First-principles data

compound & case & functional & remark & shortest Rh-Rh bond distance [Å] & longest Rh–Rh bond length [Å] & Rh–C(ads) bond length [Å] \\
\hline
bare Rh(111) surface & surface Rh atom (bonded to 9 Rh, and to C of the adsorbate; 0.1 Å above the adsorbate-free surface's top heavy atom; one of 5 alike) beside the adsorbed product of the step Ru(dmbd)(CO)3 → Ru(dmbd)(CO)2* + CO* (dmbd = 2,3-dimethylbutadiene), surface concentration Γ = 1.01 nm⁻² & r2SCAN+rVV10 & the product may have lower forms & 2.62 & 2.73 & 2.05 \\